DFT results

1. B16 Mn15 V1 in P1, #1: DFT (PBEsol) density of states within about 0.4 eV of the Fermi level 0.742 states/eV per atom, spin polarisation near the Fermi level 25.97 %, largest spin moment on one atom 1.558 μB
2. Al2 Ca1 Zn4 in I4/mmm, #139, neutral Zn vacancy (V_{Zn}), 28-atom cell: HSE03 density of states within about 0.4 eV of the Fermi level 0.311 states/eV per atom
3. C1 N4 Nb1 Ti4 in R-3m, #166, P substituting for N (P_{N}) (next to 6 Ti), 25% P: OFR2 density of states within about 0.4 eV of the Fermi level 0.446 states/eV per atom
4. C5 Mo1 Ti2 Zr2 in R3m, #160, neutral C vacancy (V_{C}) (site 3 of 5), 40-atom cell: DFT (r2SCAN) density of states within about 0.4 eV of the Fermi level 0.265 states/eV per atom